First-principles data

- tetragonal CeCu2Ge2 in I4/mmm, No. 139, under biaxial strain of +2.25% in the (001) plane, other dimensions fixed: DFT (PBE) net magnetic moment 0.13 μB/atom